formula & space group & case & theory & remark & computed surface gap [eV] \\
\hline
GeO$_{4}$Sn(010) slab & Cmmm & outermost layer O, subsurface SnGeO$_{2}$ & r2SCAN & - & 1.42 \\
K4P2S6·4H2O & P21/c & (010) surface, ending in K over KS & r2SCAN & - & 3.13 \\
Be3N2 & P63/mmc & (10-10) surface, ending in Be2N over Be2N2 & r2SCAN & - & 3.79 \\
Cr$_{2}$GaO$_{8}$Rb(11$\bar{2}$) slab & C2/m & outermost layer O, subsurface O and 2 O & r2SCAN & - & 2.30 \\
BNa$_{3}$S$_{3}$(10$\bar{1}$) slab & C2/c & outermost layer Na, subsurface S & r2SCAN & - & 2.78 \\
Ba2IrO5 & Pnma & (100) surface, ending in Ba (out of BaIr) over 2 O, O, Ir (out of BaIr) and BaO & r2SCAN & - & 0.33 \\
marcasite FeTe$_{2}$(101) slab & - & outermost layer Te, subsurface Fe & r2SCAN & - & 0.43 \\
Bi$_{3}$InS$_{6}$(010) slab & Cmc2$_{1}$ & outermost layer 2 S, subsurface S and 3 Bi & r2SCAN+rVV10 & - & 1.51 \\
AlCr$_{3}$S$_{8}$V(11$\bar{2}$0) slab & R3m & outermost layer half a layer of Cr$_{2}$S$_{4}$, subsurface AlCrVS$_{4}$ & r2SCAN & - & 0.41 \\
Ba$_{2}$CuO$_{8}$P$_{2}$(100) slab & C2/m & outermost layer half a layer of Cu, subsurface O & r2SCAN & - & 1.56 \\
La3CuO6 & P2/m & (001) surface, ending in half a plane of LaO2 over La & r2SCAN & - & 1.13 \\
Ba$_{5}$Mo$_{2}$O$_{10}$(010) slab & Cc & outermost layer half a layer of Ba$_{4}$O$_{2}$, subsurface O & r2SCAN+U & - & 1.50 \\
LuO$_{3}$V perovskite(100) slab & - & outermost layer 2 O, subsurface Lu & r2SCAN+U & - & 1.03 \\
Al$_{2}$Ba$_{3}$N$_{4}$(001) slab & Pnna & outermost layer 3 Ba, subsurface 2 N & r2SCAN & The ionisation energy lies outside the usual range, so it may be wrong & 0.53 \\
Ba$_{3}$O$_{9}$Sn$_{2}$Zr(01$\bar{1}$2) slab & P$\bar{3}$m1 & outermost layer half a layer of O, subsurface BaSnO, 2 O and BaZrO & r2SCAN & - & 3.03 \\
TlNdP2S7 & P21/c & (100) surface, ending in Tl over 2 S & r2SCAN+rVV10 & 4f levels left out & 2.71 \\